{"compound": "Ga4AsP2Bi", "space_group": "P-42m", "method": "PBEsol", "energy of mixing from Ga4As3Bi and Ga4P3Bi in the P-43m structure [meV/atom]": 2.735}